Calculated properties

Compound, System, Theory, Remark, Result
rutile tungsten(IV) oxide, "(100) surface, 12.5 Å film", revPBE, -, N(E) within ~0.2 eV of EF 0.295 states/eV per atom
cubic sodium wolframate, "molybdenum atom occupying a tungsten lattice site, 1 in 4", GGA-PBE, doubtful, substitutional energy 0.43 eV